Simulation summary

1. ZnPdPt2O6 (Cmmm, #65): r²SCAN shear modulus 60 GPa, Young's modulus 165 GPa